Simulation summary

At the r²SCAN+rVV10 level, C15H11NO (space group P-1) shows a C45 of 1.3 GPa, a C46 of -0.3 GPa and a C56 of -1.1 GPa. According to r²SCAN+U, MnBa2Si2O7 (space group C2/c) has a C11 of 140 GPa, a C12 of 49.7 GPa, a C13 of 66.1 GPa, a C22 of 120 GPa, a C23 of 50.4 GPa and a C33 of 129 GPa. At the r²SCAN+rVV10 level, BiYbCl6 (space group C2) shows a C44 of 4.4 GPa, a C55 of 5.1 GPa, a C66 of 5.1 GPa, a C15 of -0.1 GPa, a C25 of -0.3 GPa and a C35 of 0.0 GPa. According to r2SCAN, PdY (space group Cmcm) has a C44 of 37.3 GPa, a C55 of 33.6 GPa and a C66 of 26.1 GPa. At the r²SCAN+rVV10 level, LaAgTe2 (space group P2/m) shows a C44 of 21.4 GPa, a C55 of 7.5 GPa, a C66 of 8.6 GPa, a C15 of 1.2 GPa, a C25 of 3.0 GPa and a C35 of -2.7 GPa. According to r2SCAN, Na2PdSe2O8 (space group P-1) has a C44 of 12.6 GPa, a C55 of 12.1 GPa, a C66 of 16.5 GPa, a C14 of -6.5 GPa, a C15 of 9.0 GPa and a C16 of -4.3 GPa. At the r2SCAN level, In2ZnBa2 (space group C2/m) shows a C11 of 47.6 GPa, a C12 of 20.5 GPa, a C13 of 12.9 GPa, a C22 of 47.0 GPa, a C23 of 16.9 GPa and a C33 of 52.9 GPa. At the r2SCAN level, Ru2CoZr3 (space group P4/mmm) shows a C11 of 316 GPa, a C12 of 101 GPa, a C13 of 103 GPa, a C33 of 281 GPa, a C44 of 68.2 GPa and a C66 of 65.9 GPa. At the r2SCAN level, Sc3CP (space group Cmcm) shows a C11 of 243 GPa, a C12 of 63.0 GPa, a C13 of 58.9 GPa, a C22 of 155 GPa, a C23 of 83.6 GPa and a C33 of 233 GPa. At the r²SCAN+rVV10 level, C3H7O2N (space group P-1) shows a C44 of 7.8 GPa, a C55 of 2.6 GPa, a C66 of 4.2 GPa, a C14 of -3.0 GPa, a C15 of -0.7 GPa and a C16 of 2.6 GPa. At the r2SCAN level, Cr2AlAg2S6 (space group C2/m) shows a C46 of 1.7 GPa. At the r2SCAN level, K3HoP2O8 (space group P21/m) shows a C46 of 0.9 GPa.